According to ωB97X-D3(BJ), gaseous AlMe(nPr)⁺ (singlet, cation of: methyl(propyl)aluminium) has a shortest Al-C distance (center to ligand) of 1.905 Å, a longest Al-C distance (center to ligand) of 1.915 Å and a C-Al-C angle of 170 degrees.